First-principles data

When the reaction Si-N + HCl → Si-Cl + H-N of one molecule with one Si-N bond in non-crystalline Si2N2O (once reacted, for a typical 1.76 Å bond whose attacked Si has 1 O and 3 N neighbours and whose leaving N has 3 Si neighbours at 134° and 139° to the bond) is calculated with r²SCAN+rVV10 (remark: a learned potential made the glass), the distance between the attacked Si and the leaving N is 3.13 Å, the distance between the attacked Si and the Cl of the molecule is 2.08 Å, the Cl(molecule)–H(transferred) distance is 2.75 Å and the distance between the leaving N and the transferred H is 1.01 Å.
We ran r²SCAN+rVV10 on the reaction Si-N + HBr → Si-Br + H-N of one molecule with one Si-N bond in silicon-rich hydrogenated amorphous silicon nitride (SiN:H) with 13% H (modelled as Si52N56H16) (at one 1.75 Å bond picked as typical, with the attacked Si bonded to 1 H and 3 N, and the leaving N to 3 Si at angles of 108° and 133° to the bond, with the molecule beside it, before it reacts) (remark: the glass is a bond-switching model) and found that its distance between the attacked Si and the leaving N is 1.75 Å, its distance between the attacked Si and the Br of the molecule is 3.42 Å, its Br(molecule)–H(transferred) distance is 1.44 Å and its distance between the leaving N and the transferred H is 2.63 Å.
When the reaction Si-N + H2 → Si-H + H-N of one molecule with one Si-N bond in a-SiCN:H (21 at.% H, Si46N32C26H28) (at one 1.81 Å bond picked as typical, with the attacked Si bonded to 3 N and 1 C, and the leaving N to 3 Si at angles of 113° and 121° to the bond, with the molecule beside it, before it reacts) is calculated with r²SCAN+rVV10 (remark: the glass is a bond-switching model; other bonds change too), the distance between the attacked Si and the leaving N is 1.81 Å, the distance between the attacked Si and the attacking H of the molecule is 3.45 Å, the attacking hydrogen–transferred hydrogen separation is 0.74 Å and the distance between the leaving N and the transferred H is 2.56 Å.